DFT results

Cs2MnSnTe4 (space group Fddd) / r2SCAN+rVV10 (remark: without LO-TO splitting) / highest zone-center phonon 209 cm-1
Sn2TeS6 (space group #162), p-type conduction / r2SCAN+SOC (remark: The undoped crystal's own electrons and holes change the coefficient by 10 μV/K or more up to 10¹⁸ per cm³ at 900 K, and the second set's often at heavier doping and lower temperature too. Those values hang on the gap, and on giving electrons and holes the same relaxation time. r2SCAN usually makes a gap too narrow. HSE06 gives these bands a gap of 1.36 eV) / highest power factor over relaxation time (300 K) 6.3 ×10¹⁰ W/(m K² s) / highest power factor over relaxation time (600 K) 19 ×10¹⁰ W/(m K² s) / highest power factor over relaxation time (900 K) 33 ×10¹⁰ W/(m K² s)
Li2CaSiO4 (space group #121), n-type conduction / r2SCAN+SOC / highest power factor over relaxation time (300 K) 2.9 ×10¹⁰ W/(m K² s) / highest power factor over relaxation time (600 K) 8.0 ×10¹⁰ W/(m K² s) / highest power factor over relaxation time (900 K) 18 ×10¹⁰ W/(m K² s)
Sr2(O2)F2 (space group #12), n-type conduction / HSE06+SOC / Seebeck coefficient at 600 K (doping 1e+18 per cm³) -701 μV/K / Seebeck coefficient at 600 K (doping 1e+19 per cm³) -503 μV/K / Seebeck coefficient at 600 K (doping 1e+20 per cm³) -308 μV/K / Seebeck coefficient at 600 K (doping 1e+21 per cm³) -137 μV/K